Within r2SCAN+rVV10, C28H24HgN2O2S2 (P-1) is found to have a zz component of the Hg electric-field-gradient tensor in its principal axis system of -70.4 ×10²¹ V/m² and an EFG asymmetry parameter η at the Hg site of 0.29.
CoRhPt2 (#65) was studied in r2SCAN with spin–orbit coupling, where its Rh orbital magnetic moment (spin quantization axis along b) equals 0.037 μB, its Pt orbital magnetic moment (spin quantization axis along b) equals 0.057 μB, its Co orbital moment for magnetization along the a axis equals 0.064 μB and its Rh orbital moment for magnetization along the a axis equals 0.038 μB.
Within DFT (r2SCAN), La4PdAg (P4/mcc) is found to have a Pd quadrupolar coupling magnitude of 43.9 MHz, a highest pure quadrupole resonance frequency of palladium of 13.2 MHz, a zz component of the Ag electric-field-gradient tensor in its principal axis system of -1.24 ×10²¹ V/m² and an EFG asymmetry parameter η at the Ag site of 0.00.
Within r2SCAN with spin–orbit coupling, Sr2Pb (#62) (remark: The undoped crystal's own electrons and holes change the coefficient by 10 μV/K or more up to 10¹⁹ per cm³ at 600 K and up to 10²⁰ at 900 K, and the second set's often at heavier doping and lower temperature too. Those values, of which some even have their sign reversed, hang on the gap, and on giving electrons and holes the same relaxation time. r2SCAN usually makes a gap too narrow. HSE06 gives these bands a gap of 0.12 eV) is found to have a Seebeck tensor component S_aa at 900 K without doping of -13 uV/K.
Rh3IrIn4 (#123) was studied in DFT (r2SCAN), where its zz component of the Ir electric-field-gradient tensor in its principal axis system equals 5.21 ×10²¹ V/m², its EFG asymmetry parameter η at the Ir site equals 0.00, its Ir quadrupolar coupling magnitude equals 103 MHz and its highest pure quadrupole resonance frequency of iridium equals 51.4 MHz.
Within r2SCAN with spin–orbit coupling, PbBiCu4FeS6 (#26) is found to have an orbital moment of Fe for c-axis magnetisation of 0.039 μB and a Fe orbital magnetic moment (spin quantization axis along b) of 0.039 μB.
Within DFT (r2SCAN), Ti0.9P0.1O2.05 deposited on GaN (remark: a learned potential made the glass) is found to have a dielectric layer mass density of 2.857 g/cc and an ε_∞ of the gate dielectric of 3.856.
1L-Bi2Te2S/1L-PtSeS was studied in r2SCAN+rVV10 with HSE06 band edges (remark: this method failed a lab check: barrier for holes), where its valence band offset ΔE_v (positive if lower in Bi2Te2S) equals -0.981 eV.
Within r2SCAN with HSE06 band edges, the Hf5Ge3/InAlP2 (001) contact (remark: this method failed its lab check) is found to have a Schottky barrier to the conduction band of 1.21 eV and a Schottky barrier to the valence band of 1.02 eV.
Within r2SCAN+rVV10 shifted to the HSE06 gap, C12H10Cl2HgN2 (#2) is found to have an Abbe number (ν_d) of 7.9.
The 193Ir Mössbauer effect in SrMg2Ir2 (#139) was studied in DFT (r2SCAN), where its QS(Ir) equals 2.08 mm/s, its zz component of the Ir electric-field-gradient tensor in its principal axis system equals 13.5 ×10²¹ V/m² and its EFG asymmetry parameter η at the Ir site equals 0.00.
the RhTe (10-10) (P63/mmc)/NbP (001) (I41md) interface was studied in r2SCAN+rVV10 (remark: the work of separation and contact potential missed their lab checks), where its work of separation W_sep equals 1.32 J m-2 and its work function of RhTe minus that of NbP equals 0.21 eV.
orthorhombic SiS2 (#72) was studied in r2SCAN+rVV10 and r2SCAN, where its hole-polaron mass m_pol equals 2.2 m0.
Within hybrid DFT (HSE06), valence-band holes in Y2WO6 (#19) (remark: The holes are so heavy that they may hop rather than move in bands, which the calculation assumes) is found to have an absolute Seebeck coefficient S(T = 900 K) at doping level N = 1e+18 cm⁻³ of 820 uV/K, an absolute Seebeck coefficient S(T = 900 K) at doping level N = 1e+19 cm⁻³ of 622 uV/K, an absolute Seebeck coefficient S(T = 900 K) at doping level N = 1e+20 cm⁻³ of 424 uV/K and an absolute Seebeck coefficient S(T = 900 K) at doping level N = 1e+21 cm⁻³ of 230 uV/K.
An O vacancy in Ga2Al2As2O9 (#55) (2c (0, 0.5, 0)) was studied in r2SCAN with HSE06 band edges, where its (0/+2) level relative to the valence band maximum equals 1.96 eV and its (0/+2) level's depth below the conduction band minimum equals 3.04 eV.
Within DFT (r2SCAN), NbRu on amorphous SiO2 (remark: a learned potential made the glass) is found to have a work per unit area to separate the interface without relaxation of 1.535 J m-2.
Within r2SCAN+U, CaCuRhO4 (#15) is found to have a Ca 3d PDOS at E_F (states/eV/Ca atom) of 0.005, a Cu 3d PDOS at E_F (states/eV/Cu atom) of 0.005, a Rh 4d PDOS at E_F (states/eV/Rh atom) of 0.21 and an O 2p PDOS at E_F (states/eV/O atom) of 0.038.
Within DFT (r2SCAN), BaMnAsF (#129) is found to have a T_N of 245 K and a fastest spin-wave speed of 31 km/s.
Within HSE06 with spin–orbit coupling, Sr2Bi3 (#52) is found to have an intrinsic thermopower at 300 K with a scattering rate proportional to the density of states of -7 uV/K and an intrinsic thermopower at 600 K with a scattering rate proportional to the density of states of -7 uV/K.
Within r2SCAN+rVV10 with HSE06 band edges, Zn (0001) on a SiO2 (001) (α-cristobalite type) substrate is found to have a Schottky barrier to the conduction band of 2.22 eV.
Within r2SCAN+rVV10, Fr2Au2P2Se6 (#12) is found to have a zz component of the Au electric-field-gradient tensor in its principal axis system of -49.1 ×10²¹ V/m², an EFG asymmetry parameter η at the Au site of 0.11, an Au quadrupolar coupling magnitude of 650 MHz and a highest pure quadrupole resonance frequency of gold of 326 MHz.
Sc2HfNiIr2Al3 (#38) was studied in DFT (r2SCAN), where its Hf quadrupolar coupling magnitude equals 1062 MHz and its highest pure quadrupole resonance frequency of hafnium equals 210 MHz.
Zr2IrIn (P4/mmm) was studied in DFT (r2SCAN), where its Zr quadrupolar coupling magnitude equals 2.16 MHz, its highest pure quadrupole resonance frequency of zirconium equals 0.647 MHz, its zz component of the Ir electric-field-gradient tensor in its principal axis system equals -14.4 ×10²¹ V/m² and its EFG asymmetry parameter η at the Ir site equals 0.00.
The 193Ir Mössbauer effect in YIrAs (#109) was studied in DFT (r2SCAN), where its QS(Ir) equals 4.92 mm/s, its zz component of the Ir electric-field-gradient tensor in its principal axis system equals 30.1 ×10²¹ V/m² and its EFG asymmetry parameter η at the Ir site equals 0.60.